silylated α-cristobalite SiO<sub>2</sub>(101) (OSiMe3 coverage 2.4 nm⁻², OH coverage 2.4 nm⁻²), band of the Si-O stretch of OH bonded to Si (mixed with the motion of the slab's own bonds; 2 modes per cell) at the reacting site before the step O-H* + HfCl4 → O-HfCl3* + HCl, supercell cross-section 1.6 nm² by r2SCAN+rVV10 (remark: one of several forms of this termination) -> average interatomic distance in the bonds that stretch 1.623 angstrom, Cartesian IFC between the bonded atoms in the bond direction 27.6 eV/Å², weight of the assigned motion in the band 77 %
otherwise H-covered Si(110), band of the Si-H stretch of SiH bonded to Ge and two Si (one mode per cell) beside the reacting site before the step B2H6(g) → BH3* + BH3(g) (at two bonded surface atoms (bare Ge and bare Ge)), 1.3 nm² cell by PBEsol -> average interatomic distance in the bonds that stretch 1.513 angstrom
amorphous HfO<sub>2</sub> surface model (OH coverage = 6.7 nm⁻²), band of the O-H stretch of OH bonded to two Hf (the higher in wavenumber of 2 such; one mode per cell) at the reacting site after the step O-HfCl3* + H2O → O-HfCl2(OH)* + HCl (earlier: HfCl4 binds at O-H and loses Cl as HCl), supercell cross-section 1.2 nm² by PBEsol (remark: one small patch, and a learned potential made the glass; the product may have lower forms) -> average interatomic distance in the bonds that stretch 0.969 angstrom